Computed values

TaSn3Se8 (P2/m), +1% biaxial strain in the (010) plane; r2SCAN+D3(BJ); lattice constant a 6.250 Å; lattice constant b 3.716 Å; lattice constant c 13.56 Å; density 6.161 g/cm³; mean distance to the nearest neighbour 2.652 Å; shortest distance from Sn to its first shell of neighbours 2.687 Å
orthorhombic MnS2 (#62), ε_biax = -0.8% in the (001) plane; PBEsol; lattice constant a 11.36 Å; lattice constant b 3.236 Å; lattice constant c 5.060 Å; density 4.254 g/cm³; mean distance to the nearest neighbour 2.238 Å; shortest distance from S to its first shell of neighbours 2.210 Å [experiment: unstrained MnS2 (pyrite, Pa-3): density = 3.4816 g/cm³ (301 K, X-ray diffraction)]
Ni (Fm-3m), -0.5% biaxial strain in the (111) plane; PBEsol; lattice constant a 3.453 Å; density 9.468 g/cm³; mean distance to the nearest neighbour 2.435 Å; shortest distance from Ni to its first shell of neighbours 2.435 Å; longest distance from Ni to its first shell of neighbours 2.448 Å; strain normal to the (111) plane 0.297 % [experiment: unstrained Ni (Fm-3m): a = 3.52 Å; unstrained Ni (cubic close-packed, Fm-3m): density = 8.902 g/cm³ (298 K)]
TaVWN3 (Amm2), at 3 GPa; r²SCAN; lattice constant a 2.801 Å; lattice constant b 2.854 Å; lattice constant c 14.76 Å; density 12.88 g/cm³; mean distance to the nearest neighbour 2.146 Å; shortest distance from Ta to its first shell of neighbours 2.153 Å
GaAlO3 (R3c), -1.6% biaxial strain in the (0001) plane; PBE; lattice constant a 4.858 Å; lattice constant c 13.47 Å; density 5.238 g/cm³; mean distance to the nearest neighbour 1.883 Å; shortest distance from Ga to its first shell of neighbours 1.920 Å; longest distance from Ga to its first shell of neighbours 2.102 Å
monoclinic Ni3PtGe2Si2 (#6), ε_biax = +1.5% in the (001) plane; PBE; lattice constant a 5.504 Å; lattice constant b 3.524 Å; lattice constant c 5.775 Å; density 8.489 g/cm³; mean distance to the nearest neighbour 2.358 Å; shortest distance from Pt to its first shell of neighbours 2.378 Å
hexagonal FeAgGeO4 (#180); PBE+U; lattice constant a 6.009 Å; lattice constant c 11.38 Å
orthorhombic PbNi2Er (#62); PBE; lattice constant a 7.061 Å; lattice constant b 6.820 Å; lattice constant c 6.280 Å
tetragonal Ru2LaGe2 (#139), under 8 GPa; LDA; lattice constant a 4.183 Å; lattice constant c 9.762 Å; density 9.456 g/cm³; mean distance to the nearest neighbour 2.556 Å; mean distance from the Ru site to its 4 nearest neighbours 2.392 Å [experiment: Ru2LaGe2 (CeAl2Ga2 type, I4/mmm) at ambient pressure: a = 4.288, c = 10.133 Å]
orthorhombic NiPdPtFe (#47); PBEsol; lattice constant a 3.620 Å; lattice constant b 3.787 Å; lattice constant c 3.807 Å; density 13.24 g/cm³; mean distance to the nearest neighbour 2.619 Å
orthorhombic CdCuAg (#74), uniaxial [001] strain of -0.75%; PBEsol; lattice constant a 4.975 Å; lattice constant b 5.544 Å; lattice constant c 7.139 Å; density 9.575 g/cm³; mean distance to the nearest neighbour 2.657 Å; shortest distance from Ag to its first shell of neighbours 2.579 Å
orthorhombic ordered Hf0.5Zr0.25Ti0.25N (#25); PBE; lattice constant a 3.185 Å; lattice constant b 4.493 Å; lattice constant c 6.354 Å; density 10.09 g/cm³; mean distance to the nearest neighbour 2.226 Å
monoclinic NiPt2CoGe4 (#6), uniaxial [100] strain of +1.6%; r²SCAN; lattice constant a 5.507 Å; lattice constant b 3.550 Å; lattice constant c 6.040 Å; density 11.23 g/cm³; mean distance to the nearest neighbour 2.383 Å; shortest distance from Pt to its first shell of neighbours 2.486 Å
Ba2Co2Al (C2); PBE; lattice constant a 10.31 Å; lattice constant b 6.269 Å; lattice constant c 9.340 Å; β of the conventional cell 122.7 °
monoclinic SnHfS3O (#8); r²SCAN; lattice constant a 8.113 Å; lattice constant b 8.478 Å; lattice constant c 7.304 Å; density 5.430 g/cm³; mean distance to the nearest neighbour 2.236 Å; β of the conventional cell 94.61 °
monoclinic GaEuO3 (#12), uniaxial [100] strain of -1.6%; PBEsol; lattice constant a 12.70 Å; lattice constant b 3.698 Å; lattice constant c 5.831 Å; density 6.552 g/cm³; mean distance to the nearest neighbour 1.972 Å; shortest distance from Eu to its first shell of neighbours 2.283 Å
triclinic TeSe5 (#1), uniaxial [001] strain of -2%; PBEsol; lattice constant a 4.086 Å; lattice constant b 6.662 Å; lattice constant c 6.534 Å; density 5.742 g/cm³; mean distance to the nearest neighbour 2.486 Å; shortest distance from Se to its first shell of neighbours 2.444 Å
tetragonal Pd6FeMn (#123), ε_biax = -0.75% in the (001) plane; PBEsol; lattice constant a 5.385 Å; lattice constant c 3.874 Å; density 11.07 g/cm³; mean distance to the nearest neighbour 2.682 Å; shortest distance from Mn to its first shell of neighbours 2.693 Å; longest distance from Mn to its first shell of neighbours 2.727 Å
orthorhombic ordered Ta0.5Nb0.5N (#40), ε_biax = +1.6% in the (100) plane; PBE; lattice constant a 5.752 Å; lattice constant b 6.006 Å; lattice constant c 10.40 Å; density 11.16 g/cm³; mean distance to the nearest neighbour 2.244 Å; shortest distance from Ta to its first shell of neighbours 2.238 Å
orthorhombic ordered Mg0.75Hg0.25O (#65), ε_biax = -1.5% in the (100) plane; PBE; lattice constant a 6.445 Å; lattice constant b 8.769 Å; lattice constant c 3.091 Å; density 6.416 g/cm³; mean distance to the nearest neighbour 2.139 Å; shortest distance from O to its first shell of neighbours 2.077 Å
orthorhombic W3GeSi5 (#42), under 2.5 GPa; PBEsol; lattice constant a 4.538 Å; lattice constant b 13.61 Å; lattice constant c 7.850 Å; density 10.47 g/cm³; mean distance to the nearest neighbour 2.586 Å; shortest distance from Ge to its first shell of neighbours 2.607 Å
orthorhombic CoOs2La2 (#64); PBE; lattice constant a 4.990 Å; lattice constant b 10.68 Å; lattice constant c 8.168 Å
trigonal Ge2SeCTe5 (#156); rVV10; lattice constant a 4.064 Å; lattice constant c 16.98 Å; density 5.977 g/cm³; mean distance to the nearest neighbour 2.794 Å
Sc3InN4 (P4/mmm); PBEsol; lattice constant a 3.191 Å; lattice constant c 9.089 Å; density 5.486 g/cm³; mean distance to the nearest neighbour 2.225 Å; shortest distance from N to its first shell of neighbours 2.194 Å; longest distance from N to its first shell of neighbours 2.350 Å
trigonal SnCl3 (#162); rev-vdW-DF2; lattice constant a 6.561 Å; lattice constant c 5.847 Å; density 3.430 g/cm³; mean distance to the nearest neighbour 2.653 Å
orthorhombic ordered NbAs0.25P0.75 (#25), uniaxial [010] strain of +1.5%; PBEsol; lattice constant a 3.320 Å; lattice constant b 3.408 Å; lattice constant c 11.32 Å; density 6.993 g/cm³; mean distance to the nearest neighbour 2.530 Å; shortest distance from P to its first shell of neighbours 2.509 Å
beta-SnSe (#63); rev-vdW-DF2; lattice constant a 4.264 Å; lattice constant b 11.76 Å; lattice constant c 4.275 Å; density 6.126 g/cm³; mean distance to the nearest neighbour 2.741 Å [experiment: SnSe (orthorhombic, Pnma): density = 6.179 g/cm³ (300 K)]
rhombohedral ordered Ga0.8Al0.2P0.2As0.8 (#160); PBEsol; lattice constant a 3.975 Å; lattice constant c 48.70 Å; density 4.758 g/cm³; mean distance to the nearest neighbour 2.422 Å
trigonal IrPbPAs (#156), ε_biax = -2% in the (0001) plane; r²SCAN; lattice constant a 3.656 Å; lattice constant c 8.380 Å; density 8.651 g/cm³; mean distance to the nearest neighbour 2.406 Å; shortest distance from P to its first shell of neighbours 2.219 Å; longest distance from P to its first shell of neighbours 2.219 Å
monoclinic VInCd2O6 (#12), uniaxial [001] strain of +1%; PBEsol; lattice constant a 9.378 Å; lattice constant b 5.543 Å; lattice constant c 5.460 Å; density 6.927 g/cm³; mean distance to the nearest neighbour 1.969 Å; shortest distance from In to its first shell of neighbours 2.145 Å
orthorhombic GaFeNa4O5 (#63); PBE+U; lattice constant a 9.810 Å; lattice constant b 5.796 Å; lattice constant c 10.19 Å
hexagonal Sc5C3N (#186), under 1.5 GPa; PBEsol; lattice constant a 3.694 Å; lattice constant c 22.83 Å; density 3.383 g/cm³; mean distance to the nearest neighbour 2.124 Å; shortest distance from Sc to its first shell of neighbours 2.055 Å; longest distance from Sc to its first shell of neighbours 2.302 Å